First-principles data

NbRu (space group P4/mmm) / r2SCAN / electronic DOS at the Fermi energy 1.12 per eV per atom
CaEuCu$_{2}$Sb$_{2}$ (space group P$\bar{3}$m1, No. 164) / r2SCAN / electronic DOS at the Fermi energy 0.14 per eV per atom
Sr3BiO6 (space group P21/c) / r2SCAN / electronic DOS at the Fermi energy 0.38 per eV per atom
ordered ScAs$_{0.2}$P$_{0.8}$ (space group I4/m, No. 87) / r2SCAN / electronic DOS at the Fermi energy 0.10 per eV per atom
Ca$_{5}$AgAl$_{2}$ (space group I4/mcm, No. 140) / r2SCAN / electronic DOS at the Fermi energy 0.73 per eV per atom
La3Ag2Ga (space group P4/mmm) / r2SCAN / electronic DOS at the Fermi energy 0.80 per eV per atom
LaRhZnIn$_{3}$ (space group Pmma, No. 51) / r2SCAN / electronic DOS at the Fermi energy 0.34 per eV per atom
Ti$_{6}$VSb$_{2}$ (space group P$\bar{6}$2m, No. 189) / r2SCAN / electronic DOS at the Fermi energy 0.79 per eV per atom